Simulation summary

the formation of the WBr5⁺/Br⁻ ion pair in electron collisions with free WBr6 molecules was studied in PBE0-D3(BJ)//ωB97X-D3(BJ) (remark: not checked against measurements), where its thermodynamic threshold energy at 0 K equals 6.40 eV.

the gas-phase dissociative ionization e⁻ + AlH3(OMe2) → AlH3 + Me2O⁺ + 2 e⁻ was studied in ωB97M-V//ωB97X-D3(BJ) (remark: not checked against measurements), where its thermodynamic threshold energy at 0 K equals 10.70 eV.

Within B2GP-PLYP-D3(BJ)//ωB97X-D3(BJ), the gas-phase ion-pair formation e⁻ + GeMe(NH2)3 → GeMe(NH2)2⁺ + NH2⁻ + e⁻ (remark: not checked against measurements) is found to have a thermodynamic threshold energy at 0 K of 8.93 eV.

dissociative electron ionisation of an isolated MoCl2Br molecule giving neutral MoCl2, Br⁺ and 2 outgoing electrons was studied in PBE0-D3(BJ)//ωB97X-D3(BJ) (remark: not checked against measurements), where its thermodynamic threshold energy at 0 K equals 15.10 eV.

Within ωB97M-V//ωB97X-D3(BJ), dissociative electron ionisation of an isolated MgBr(NH2) molecule giving neutral Mg(NH2), Br⁺ and 2 outgoing electrons (remark: not checked against measurements) is found to have a thermodynamic threshold energy at 0 K of 15.96 eV.

Within PBE0-D3(BJ)//ωB97X-D3(BJ), dissociative electron ionisation of an isolated TaF3Cl2 molecule giving neutral TaF2Cl2, F⁺ and 2 outgoing electrons (remark: not checked against measurements) is found to have a thermodynamic threshold energy at 0 K of 23.02 eV.

Within PBE0-D3(BJ)//ωB97X-D3(BJ), the gas-phase dissociative electron attachment e⁻ + Zr(tBu)Cl3 → ZrCl3 + tBu⁻ (remark: not checked against measurements) is found to have a thermodynamic threshold energy at 0 K of 2.78 eV.

Within CCSD(T)//ωB97X-D3(BJ), the gas-phase dissociative electron attachment e⁻ + AlMe3(OMe2) → AlMe2(OMe2) + CH3⁻ (remark: not checked against measurements) is found to have a thermodynamic threshold energy at 0 K of 3.63 eV.

the gas-phase dissociative ionization e⁻ + MoBr2(CO)3 → MoBr2(CO)2 + CO⁺ + 2 e⁻ was studied in r²SCAN-D4//ωB97X-D3(BJ) (remark: not checked against measurements; a ground state's spin is unsure), where its thermodynamic threshold energy at 0 K equals 14.97 eV.

the gas-phase electron-impact dissociative ionization e + ZrCl2(NH2)2 → ZrCl2(NH2)⁺ + NH2 + 2e was studied in r²SCAN-D4//ωB97X-D3(BJ) (remark: not checked against measurements), where its thermodynamic threshold energy at 0 K equals 11.15 eV.

Within B2GP-PLYP-D3(BJ)//ωB97X-D3(BJ), the gas-phase dissociative ionization e⁻ + GaCl2(NH3) → GaCl(NH3)⁺ + Cl + 2 e⁻ (remark: not checked against measurements) is found to have a thermodynamic threshold energy at 0 K of 10.60 eV.

Within B2GP-PLYP-D3(BJ)//ωB97X-D3(BJ), the gas-phase ion-pair formation e⁻ + AuMe(C2H4) → AuMe⁻ + C2H4⁺ + e⁻ (remark: not checked against measurements) is found to have a thermodynamic threshold energy at 0 K of 10.95 eV.

Within B2GP-PLYP-D3(BJ)//ωB97X-D3(BJ), dissociative electron ionisation of an isolated AlBrI molecule giving neutral AlI, Br⁺ and 2 outgoing electrons (remark: not checked against measurements) is found to have a thermodynamic threshold energy at 0 K of 14.09 eV.

the gas-phase dissociative ionization e⁻ + TaI3 → TaI2⁺ + I + 2 e⁻ was studied in CCSD(T)//ωB97X-D3(BJ) (remark: not checked against measurements; includes a large, rough spin-orbit shift; a ground state's spin is unsure), where its thermodynamic threshold energy at 0 K equals 10.64 eV.

Within CCSD(T)//ωB97X-D3(BJ), the gas-phase dissociative electron attachment e⁻ + c-C3F6O → C3F5O (SMILES FC(F)(F)[C]1OC1(F)F) + F⁻ (parent molecule: hexafluoropropylene oxide) (remark: not checked against measurements) is found to have a thermodynamic threshold energy at 0 K of 1.71 eV.

the gas-phase dissociative ionization e⁻ + TMDSO → CH3SiH(O)CH3⁺ (rearranged) + SiHMe2 + 2 e⁻ (parent molecule: 1,1,3,3-tetramethyldisiloxane) was studied in ωB97M-V//ωB97X-D3(BJ) (remark: not checked against measurements), where its thermodynamic threshold energy at 0 K equals 10.87 eV.